Compound & Space group & System & Method & Remark & Surface formation energy [J/m^2] \\
\hline
GaAl$_{3}$Sb$_{4}$ (010) surface & #31 & - & r2SCAN+rVV10 & - & 0.63 \\
CsLaAu$_{2}$Sb$_{2}$ (0001) surface & #194 & differently terminated & r²SCAN & - & 0.57 \\
CoAlSi (100) surface & #62 & without spin polarization & r²SCAN & - & 1.73 \\
Ba$_{6}$Ca$_{4}$V$_{6}$O$_{25}$ (10$\bar{1}$1) surface & #147 & - & r²SCAN & - & 0.63 \\
NiAl$_{7}$ (100) surface & #225 & without spin polarization & r²SCAN & - & 1.07 \\
Zr3Si2C2 & P-3m1 & (10-12) surface & GGA-PBEsol & - & 1.52 \\
TlSnSbO$_{6}$ (0001) surface & #149 & differently terminated & r²SCAN & may be polar & 1.52 \\
Zr$_{5}$Al$_{13}$Ge$_{2}$ (512) surface & #71 & - & r²SCAN & - & 1.51 \\